Simulation summary

G0W0@ωB97X-D3(BJ)//ωB97X-D3(BJ) gives gaseous TaPhF4 (name: tetrafluoro(phenyl)tantalum) (remark: not checked against measurements) a binding energy of occupied level 19 (counted from the highest, with levels of like energy grouped) of 17.4 eV, a binding energy of occupied level 20 (counted from the highest, with levels of like energy grouped) of 17.7 eV, a binding energy of occupied level 21 (counted from the highest, with levels of like energy grouped) of 20.0 eV, a binding energy of occupied level 22 (counted from the highest, with levels of like energy grouped) of 24.0 eV, a binding energy of occupied level 23 (counted from the highest, with levels of like energy grouped) of 26.8 eV and a binding energy of occupied level 24 (counted from the highest, with levels of like energy grouped) of 35.9 eV.